Q: What does RPBE//r²SCAN+rVV10 give for the reaction 1/2 N2(g) → N(surface) on initially unpassivated ruthenium (10-10) surface with nitrogen adsorbed to an areal density of 4.4 atoms/nm² (surface area of 0.92 nm² per cell) (remark: r2SCAN+rVV10 missed its lab check; r2SCAN+rVV10's magnetism here may be an artefact)?
A: The mean ΔE_rxn from zero up to this coverage is -0.34 eV and the average ΔE of reaction over the coverage range from 2.2 per nm² to the present coverage is -0.36 eV.

Q: What does r²SCAN give for an Ir atom dissolved interstitially in amorphous Ga2O3 (defect charge +2, ensemble average over cells) (remark: a learned potential made the glass; charge or spin leaves the guest in some cells)?
A: The Q_Bader(Ir) at the initial minimum of the migration path is 1.16 e, the total magnetic moment in the initial state of migration is 1 μB, the nearest-neighbour distance of Ir in the initial state of migration is 1.96 Å and the E_strain of the glass (initial state of migration) is 4.41 eV.

Q: What does HSE06 on r²SCAN geometries give for an extra Ni atom in amorphous ZrO2 (charge +2, mean over cells) (remark: not checked against measurements; a learned potential made the glass; a lower path may be missing)?
A: The migration energy barrier to a distance of 10 Å, referenced to the lowest site is 3.09 eV.

Task: estimate the HSE06 ΔSCF result for a Si atom (bonded to 1 H at 1.46 Å, 2 O at 1.61 to 1.66 Å and 1 N at 1.73 Å; bonded to the added H; 1.8 Å into the amorphous SiO2 from the interface at the Si face (0001) of 4H-SiC) at an O vacancy with added 2 H (charge +2; 1.3 Å into the amorphous SiO2 from the interface at the Si face (0001) of 4H-SiC) in a stack of nitrided 4H-SiC/SiO2 stack with (0001) and (000-1) interfaces (remark: atoms' shifts narrowly missed their lab check; one small model of the interface; the frozen core made Si's shifts 12% too large in test molecules).
Answer: Si 2p BE shift vs. the same atom without the defect 0.05 eV

Task: estimate the LAK ΔSCF on r²SCAN geometries result for the O atom (of those within 4 Å) whose 1s level changes most at an O vacancy (charge +2) in amorphous In-Ga-Zn-O (In:Ga:Zn = 1:3:2) (remark: not checked against measurements; a learned potential made the glass; some sites include a lasting rearrangement of the glass).
Answer: 1σ scatter in ΔEB(O 1s) over 33 sites 0.44 eV

Q: What does LAK ΔSCF on r²SCAN geometries give for an In atom (neighbours O at 2.07, 2.12, 2.25, 2.25 and 2.35 Å; nearest metal Ga at 3.24 Å; 3.9 Å from the defect) at an O vacancy (charge +2; the missing O was bonded to 2 In and 1 Ga; nearest metals Ga at 2.0 Å, In at 2.5 Å, In at 3.0 Å, In at 3.2 Å and Ga at 3.4 Å) in indium gallium oxide (amorphous, 3 In per 1 Ga) (remark: not checked against measurements; a learned potential made the glass; includes a lasting rearrangement of the glass; without the cell's charged background, about 0.2 eV higher per unit of positive charge)?
A: The In 3d XPS binding energy shift vs. the mean over In atoms in the defect-free film is 0.52 eV.

Task: estimate the HSE06 ΔSCF result for an added F atom (bonded to 1 Ge at 1.77 Å; 0.8 Å into the amorphous Al2O3 from the interface) at a Ge dangling bond (backed by three Ge) with added F (charge 0; 0.4 Å into the amorphous Al2O3 from the interface) in a stack of Al2O3 on Ge(001) (remark: atoms' shifts narrowly missed their lab check; one small model of the interface; the defect has rebonded away from its first site).
Answer: F 1s peak position in binding energy (zero at the Ge VBM, one-point experimental calibration) 683.43 eV

Q: What does HSE06-D3(BJ)//r²SCAN+rVV10 give for the etch step (*N)3SiF + CH3F(g) → (*N)2SiF2 + *N(CH3) (CH3F breaking the Si-N back bond) on amorphous Si3N4 with 4.3 × 10¹⁴ F/cm² and 4.3 × 10¹⁴ NH/cm² (central Si with r(Si–F) = 1.58 Å and r(Si–N) = 1.73, 1.77, 1.80 Å before reaction, scissile bond 1.80 Å, A_cell = 1.16 nm²) (remark: its edge-sharing tetrahedra may be unusually reactive; one patch of a glass that a learned potential made; one site of one small amorphous model; the surface is metastable, as it has a lower form)?
A: The calculated energy gap Eg of the thin slab with its surface states after reaction, before product desorption is 5.03 eV.

Task: estimate the rev-vdW-DF2 result for Al(CH3CH(CH2)CH3)(dmap) adsorbed on Al-terminated NiAl(100) (dmap: 1-dimethylamino-2-propoxide).
Answer: r(C–O) within the adsorbate 1.44 Å and d_max(C-N) within the adsorbate 1.50 Å

Task: estimate the rev-vdW-DF2 result for the band of the Si-O stretch of O bonded to Hf and Si (mixed with the Si-O stretch of OH bonded to Si; one mode per cell) at the reacting site after the step O-Hf(OMe)3* → O-HfH(OMe)2* + H2C=O (earlier: Hf(OMe)4 monomer binds at O-H and loses OMe as MeOH) on (101) surface of α-cristobalite SiO2 with 4.9 Q³ silanols/nm² (in-plane cell area of 1.6 nm²) (remark: not checked against measurements; the product may have lower forms).
Answer: IR intensity per cell with the field normal to the surface 250 km/mol

Q: What does RPBE on rescaled r²SCAN geometries (VASP) give for the Au vacancy at the coherent twin boundary on (111) in gold (Au) (Fm-3m) (remark: not checked against measurements)?
A: The segregation energy at the site closest to the fault plane (negative = bound) is 0.029 eV and the minimum segregation energy among sites near the fault, negative if attractive is 0.014 eV.

Q: What does r²SCAN+rVV10 on rescaled r²SCAN geometries give for Ar trapped at a vacancy in Al (Fm-3m) (vacancies in equilibrium, under 1 bar of Ar, if no compound forms) (remark: not checked against measurements)?
A: The common logarithm of the equilibrium Ar-to-host atom ratio in solid solution at 100 °C is -77.9, the common logarithm of the equilibrium Ar-to-host atom ratio in solid solution at 400 °C is -46.1 and the common logarithm of the equilibrium Ar-to-host atom ratio in solid solution at 800 °C is -31.2.